When a two-dimensional (2D) nanosheet of 2H-WTe2 (3 layers thick) is calculated with rev-vdW-DF2, the mean nearest-neighbour distance is 2.742 Å, the thickness between the outermost atoms is 17.79 Å and the mean layer spacing is 7.073 Å.
We ran DFT (LDA) on W2Se3S in Cm (remark: doubtful: it includes the strain energy of another functional's geometry) and found that its E_f is -0.71 eV/atom.
We ran DFT-PBEsol on the (001) surface of AgCu in P4/nmm (7.2 Å film) and found that its electron work function is 4.40 eV.
We ran DFT-PBE on the (110) surface plane of zinc-blende GaBi (17.9 Å thick) (remark: doubtful: it includes the strain energy of another functional's geometry) and found that its surface energy per unit area is 0.32 J m⁻².
When a neutral antimony-on-phosphorus antisite (next to 5 In) in In2AlP2Sb in I4mm (supercell of 30 atoms) is calculated with DFT-PBEsol, the DOS within ~0.4 eV of EF is 0.310 states/eV per atom.
We ran PBE+D3(BJ) on a two-dimensional (2D) nanosheet of ZrSe2 in P63/mmc (5 layers thick) and found that its mean nearest-neighbour distance is 2.706 Å, its thickness between the outermost atoms is 28.70 Å and its mean layer spacing is 6.328 Å.
When the (10-10) surface plane of VMoN2 in P-3m1 (9.6 Å thick) is calculated with DFT (LDA), the DOS within ~0.2 eV of EF is 0.491 states/eV per atom.
We ran DFT-PBE on ordered ZnS0.5Se0.5 in P-4m2 and found that its computed widest gap in the density of states around EF is 1.477 eV and its computed HOMO-LUMO energy gap ΔEHL is 1.477 eV.
We ran PBE+D3(BJ) on a sheet of W2SeTe3 in Pm (1 layer) (remark: doubtful: the gap is so narrow that the bands may be crossed or inverted) and found that its computed band gap is 0.04 eV.
When F substituting for O in stishovite (SiO2) in P42/mnm (under +1% of biaxial strain in the (001) plane, 1 in 16) is calculated with DFT-PBE, the a-axis length is 4.276 Å, the unit cell dimension c is 2.744 Å, the mean dopant–neighbour distance over the 3 closest atoms is 1.969 Å and the relative change in volume per atom is 2.451 %.
When Au5CuSn6 in R-3 is calculated with DFT-PBEsol, the K0 is 91 GPa.
We ran DFT-PBEsol on a (11-20) film of TaNbC (about 9 Å thick, with Hf for the outermost Ta) and found that its electron work function is 3.31 eV.
When the (100) surface plane of PtNiGe2 in Pmn21 (3.6 Å thick) is calculated with DFT-PBE, the surface energy per unit area is 0.88 J m⁻².
When an iodine-on-tellurium substitution in ordered CdSe0.5Te0.5 in R3m (biaxially strained by -1.2% in the (0001) plane ({111} in cubic notation), substituted fraction 1/7) is calculated with DFT-PBE, the a-axis length is 4.479 Å, the unit cell dimension c is 22.69 Å, the mean dopant–neighbour distance over the 4 closest atoms is 3.059 Å and the relative change in volume per atom is 1.258 %.
We ran HSE06@PBE on a two-dimensional (2D) nanosheet of 3R-MoS2 in R3m (1L nanosheet) (remark: doubtful: the step to a band edge, which was taken from another method's bands, may not hold here) and found that its computed smallest valence-to-conduction band gap at the same k-point is 2.328 eV.
We ran DFT-PBEsol on platinum at a substitutional site (site 2 of 2) in 4H-Ag in P63/mmc (on 1 of 36 sublattice sites) and found that its a-axis length is 2.871 Å, its unit cell dimension c is 9.320 Å, its mean dopant–neighbour distance over the 12 closest atoms is 2.852 Å and its relative change in volume per atom is -0.440 %.